With PBEsol+SOC, we obtain for substitutional gadolinium on the yttrium site (Gd_Y) in hexagonal YSi2 (1 out of 8) a density of states within about 0.4 eV of the Fermi energy of 0.542 states/eV per atom, a net μ_spin per cell of 6.606 μ_B, a largest on-site spin moment of 6.672 μ_B and a largest single-atom μ_orb (magnitude) of 0.089 μ_B. With r2SCAN+SOC, we obtain for substitutional sulfur on the tellurium site (S_Te) (site 1 of 2) in La8PtAs3Te4 in R-3m (1 out of 8) a density of states within about 0.4 eV of the Fermi energy of 0.577 states/eV per atom.